First-principles data

Formula	Symmetry	Method	Calculated minimum direct energy gap [eV]	Calculated electronic band gap E_g with SOC included [eV]
tetragonal K3BeF5	I4/mcm, No. 140	hybrid DFT (HSE06)	8.64	8.62